Calculated properties

Calculations on SrPb<sub>3</sub>TiVO<sub>8</sub> (Amm2) with r2SCAN-L (remark: doubtful: it includes the strain energy of another functional's geometry) yield a mixing enthalpy with respect to Amm2 SrPb<sub>3</sub>V<sub>2</sub>O<sub>8</sub> and Amm2 SrPb<sub>3</sub>Ti<sub>2</sub>O<sub>8</sub> of 3.062 meV per atom.